Simulation summary

[optB88-vdW] C1 Se1 Y2 (space group R3m): calculated bandgap = 0.36 eV
[RPA@r²SCAN] VPd2 (space group Immm): ΔE_f = -0.34 eV per atom